DFT results

* adsorbate-free Ag(111) surface, ordered monolayer of the phosphonic acid C8H19O3P (R-PO(OH)2 → RPO3* + H2, R = octyl), 3.97 molecules per square nanometre, with 2 in the computational cell: optB88-vdW on rev-vdW-DF2 geometries (remark: this kind of calculation missed its lab check; such changes were mostly too negative; noisy by about 0.05 eV) change in work function on coating 0.54 eV
* surface reaction N2O* → N2* + O* over Ir(111) at a Me-amd coverage of 2.5 per nm², 1.61 nm² cell, Me-amd: N,N'-dimethylacetamidinate: harmonic transition-state theory on r²SCAN+rVV10//rev-vdW-DF2 (remark: the same calculation in rev-vdW-DF2 missed its lab check on clean surfaces' barriers) log10 of the forward rate constant in s⁻¹ (200 °C) 12.6, log10 of the forward rate constant in s⁻¹ (300 °C) 12.7, log10 of the forward rate constant in s⁻¹ (400 °C) 12.8, log10 of the backward rate constant in s⁻¹ (300 °C, per site at unit coverages) -4.9, log10 of the reaction probability per collision from the gas (300 °C, if the layer doesn't block it) 0.0